Formula & Symmetry & Method & Result \\
\hline
intermetallic TiIrAl & P-62m & r2SCAN & average Bader volume per Ti atom 9.8 Å^3; average Bader volume per Ir atom 28.7 Å^3; average Bader volume per Al atom 6.8 Å^3 \\
CuAgAu & P21/m & r2SCAN & average Bader volume per Cu atom 11.3 Å^3; average Bader volume per Ag atom 16.2 Å^3; average Bader volume per Au atom 19.0 Å^3 \\
YZn2Si2 (yttrium zinc silicide) & I4/mmm & r2SCAN & average Bader volume per Y atom 16.0 Å^3; average Bader volume per Zn atom 14.7 Å^3; average Bader volume per Si atom 20.6 Å^3 \\
intermetallic Hf4WIn3 & P4/mmm & r2SCAN & average Bader volume per Hf atom 17.3 Å^3; average Bader volume per W atom 22.8 Å^3; average Bader volume per In atom 25.1 Å^3 \\
intermetallic NiIr3 & R-3m & r2SCAN & average Bader volume per Ni atom 10.3 Å^3; average Bader volume per Ir atom 14.5 Å^3 \\
intermetallic Sc5CuAl4 & P4/mmm & r2SCAN & average Bader volume per Sc atom 12.5 Å^3; average Bader volume per Cu atom 21.6 Å^3; average Bader volume per Al atom 26.2 Å^3 \\
intermetallic Cu6Zn3Ga & P21/m & r2SCAN & average Bader volume per Cu atom 12.3 Å^3; average Bader volume per Zn atom 12.2 Å^3; average Bader volume per Ga atom 13.1 Å^3 \\
Y7NiSe5 & Cmcm & r2SCAN & average Bader volume per Y atom 18.1 Å^3; average Bader volume per Ni atom 36.9 Å^3; average Bader volume per Se atom 31.3 Å^3 \\
LiThAlSi2 (lithium thorium aluminum silicide) & I-4m2 & r2SCAN & average Bader volume per Li atom 3.2 Å^3; average Bader volume per Th atom 23.8 Å^3; average Bader volume per Al atom 10.7 Å^3; average Bader volume per Si atom 27.3 Å^3 \\
BaPt2GaGe (barium platinum gallium germanide) & I4mm & r2SCAN & average Bader volume per Ba atom 25.7 Å^3; average Bader volume per Pt atom 23.9 Å^3; average Bader volume per Ga atom 17.5 Å^3; average Bader volume per Ge atom 19.4 Å^3 \\
Ca3Au4Ge2 (calcium gold germanide) & C2/m & r2SCAN & average Bader volume per Ca atom 13.6 Å^3; average Bader volume per Au atom 28.2 Å^3; average Bader volume per Ge atom 21.2 Å^3 \\
PrCo12B6 (praseodymium cobalt boride) & R-3m & r2SCAN & average Bader volume per Pr atom 18.1 Å^3; average Bader volume per Co atom 10.3 Å^3; average Bader volume per B atom 7.8 Å^3 \\
La2Ni6GaSi (lanthanum nickel gallium silicide) & C2/m & r2SCAN & average Bader volume per La atom 21.7 Å^3; average Bader volume per Ni atom 14.9 Å^3; average Bader volume per Ga atom 16.9 Å^3; average Bader volume per Si atom 15.6 Å^3 \\
Ba5Sr5Bi6 & Amm2 & r2SCAN+rVV10 & average Bader volume per Ba atom 34.4 Å^3; average Bader volume per Sr atom 23.4 Å^3; average Bader volume per Bi atom 57.8 Å^3 \\
intermetallic Ca11Au4Sn9 & Cmmm & r2SCAN & average Bader volume per Ca atom 14.7 Å^3; average Bader volume per Au atom 31.1 Å^3; average Bader volume per Sn atom 38.4 Å^3 \\
intermetallic Ba14Rh3Au6 & Cm & r2SCAN & average Bader volume per Ba atom 34.4 Å^3; average Bader volume per Rh atom 41.4 Å^3; average Bader volume per Au atom 46.9 Å^3 \\
KDySiS4 & P21 & r2SCAN & average Bader volume per K atom 22.2 Å^3; average Bader volume per Dy atom 15.8 Å^3; average Bader volume per Si atom 5.3 Å^3; average Bader volume per S atom 32.4 Å^3 \\
Cd2Ge7O16 & P-4b2 & r2SCAN & average Bader volume per Cd atom 14.8 Å^3; average Bader volume per Ge atom 7.0 Å^3; average Bader volume per O atom 13.6 Å^3 \\
intermetallic Sr3Pd3Ga8 & Immm & r2SCAN & average Bader volume per Sr atom 18.3 Å^3; average Bader volume per Pd atom 21.9 Å^3; average Bader volume per Ga atom 20.2 Å^3 \\
C13H13NO2S & P21 & r2SCAN+rVV10 & average Bader volume per C atom 10.1 Å^3; average Bader volume per H atom 6.0 Å^3; average Bader volume per O atom 15.9 Å^3; average Bader volume per N atom 14.8 Å^3; average Bader volume per S atom 26.9 Å^3 \\
Ba3FeO4 (barium iron oxide) & R-3c & r2SCAN+U & average Bader volume per Ba atom 23.8 Å^3; average Bader volume per Fe atom 15.3 Å^3; average Bader volume per O atom 16.0 Å^3 \\
intermetallic In3GaBi2 & Pmc21 & r2SCAN+rVV10 & average Bader volume per In atom 25.7 Å^3; average Bader volume per Ga atom 23.2 Å^3; average Bader volume per Bi atom 32.6 Å^3 \\
intermetallic Y3RhSn2 & Pnma & r2SCAN & average Bader volume per Y atom 17.9 Å^3; average Bader volume per Rh atom 26.6 Å^3; average Bader volume per Sn atom 38.2 Å^3 \\
intermetallic TiRhCuZn & I-4m2 & r2SCAN & average Bader volume per Ti atom 9.7 Å^3; average Bader volume per Rh atom 18.6 Å^3; average Bader volume per Cu atom 13.2 Å^3; average Bader volume per Zn atom 12.6 Å^3 \\
intermetallic CrRuZn & I4mm & r2SCAN & average Bader volume per Cr atom 10.7 Å^3; average Bader volume per Ru atom 17.2 Å^3; average Bader volume per Zn atom 12.3 Å^3 \\
intermetallic Ca5Pd2Ag2 & Cmce & r2SCAN & average Bader volume per Ca atom 15.7 Å^3; average Bader volume per Pd atom 36.6 Å^3; average Bader volume per Ag atom 42.5 Å^3 \\
Na2CuSbS3 & P21/c & r2SCAN & average Bader volume per Na atom 9.7 Å^3; average Bader volume per Cu atom 14.8 Å^3; average Bader volume per Sb atom 24.1 Å^3; average Bader volume per S atom 32.1 Å^3 \\
C26H24Br2CuN4O8 & P-1 & r2SCAN+rVV10 & average Bader volume per N atom 14.9 Å^3; average Bader volume per H atom 4.7 Å^3; average Bader volume per Cu atom 9.4 Å^3; average Bader volume per C atom 9.8 Å^3; average Bader volume per O atom 16.8 Å^3; average Bader volume per Br atom 38.9 Å^3 \\
Ti4PS5 & C2/m & r2SCAN & average Bader volume per Ti atom 9.2 Å^3; average Bader volume per P atom 20.9 Å^3; average Bader volume per S atom 24.2 Å^3 \\
Sr2Pd6As5 (strontium palladium arsenide) & I4/mmm & r2SCAN & average Bader volume per Sr atom 17.9 Å^3; average Bader volume per Pd atom 18.9 Å^3; average Bader volume per As atom 19.9 Å^3 \\
Sr6BiSb2I3 & C2/m & r2SCAN+rVV10 & average Bader volume per Sr atom 22.0 Å^3; average Bader volume per Bi atom 59.6 Å^3; average Bader volume per Sb atom 57.7 Å^3; average Bader volume per I atom 56.1 Å^3 \\
Mn3Fe2Nb(PO4)6 & P1 & r2SCAN+U & average Bader volume per Mn atom 7.9 Å^3; average Bader volume per Fe atom 11.8 Å^3; average Bader volume per Nb atom 8.9 Å^3; average Bader volume per P atom 2.8 Å^3; average Bader volume per O atom 15.4 Å^3 \\